Computed values

At the r2SCAN+D3(BJ)-ATM level, InAgRbCl6 [C2, monoclinic] shows a density of electronic states g(E) within roughly 0.2 eV on either side of the Fermi level of 0.602 states/eV per atom.
According to rev-vdW-DF2, Al2CuTi [P1, triclinic] has a density of electronic states g(E) within roughly 0.4 eV on either side of the Fermi level of 0.645 states/eV per atom.
According to DFT-HSE06, nickel substituting for aluminum in titanite-type AlCaSiO4F (1 of 6 replaced) has a calculated HOMO-LUMO gap of 2.870 eV, a total spin moment ms of the cell of 1 μ_B and a max. atomic spin moment ms of 0.997 μ_B.
At the DFT-PBEsol level, K2SeSO8 [P1, triclinic] shows a static εr of 5.6.